Simulation summary

## IrPtSi₂ (iridium platinum silicide) [P2₁/m], (010) facet, t_film = 7.1 Å
PW91 results
electron work function: 4.7 eV

## beta1-Cu3Al [Fm-3m], (110) surface, 8.3 Å film
r²SCAN results
electron work function: 4.7 eV